ZrIBr [P21/m]
functional: r2SCAN+rVV10
layer ionisation energy: 4.42 eV
layer electron affinity: 3.93 eV
layer thickness between outermost nuclei: 4.06 Å
layer strain when freed: 0.0 %
layer spacing in the crystal: 7.12 Å
shortest contact between layers: 3.79 Å

Ra2SrN2 [P-3m1]
functional: r2SCAN+rVV10
layer ionisation energy: 2.15 eV
layer electron affinity: 2.08 eV
layer thickness between outermost nuclei: 6.07 Å
layer strain when freed: 0.0 %
layer spacing in the crystal: 10.14 Å
shortest contact between layers: 4.66 Å

hafnium triselenide [Cmcm]
functional: r2SCAN+rVV10
layer ionisation energy: 5.60 eV
layer electron affinity: 4.87 eV
layer thickness between outermost nuclei: 6.16 Å
layer spacing in the crystal: 9.54 Å
shortest contact between layers: 3.86 Å

PtTeSe4 [C2/m]
functional: r2SCAN+rVV10
layer ionisation energy: 5.23 eV
layer electron affinity: 4.55 eV
layer thickness between outermost nuclei: 3.18 Å
layer spacing in the crystal: 5.96 Å
shortest contact between layers: 3.45 Å